First-principles data

formula, symmetry, method, remark, E_form [eV/atom]
Al3Cu5, #65, DFT (PBEsol), -, -0.21
RhSrSi, #129, hybrid DFT (HSE06), -, -0.91
Au2InAlS2Se2, P1, DFT (LDA), doubtful: it includes the strain energy of another functional's geometry, -0.41
TlAuScLi, #216, DFT (r2SCAN), -, -0.53
TiAl2CaO6, #146, MACE-MPA-0 (machine-learned potential), -, -3.13
ScFrSe2, #166, MS0, -, -1.69
InSnRbBr6, #149, PET-MAD-S 1.6 (machine-learned potential), -, -1.29
GaZn3Ba, #107, PET-OMat-S (machine-learned potential), -, -0.26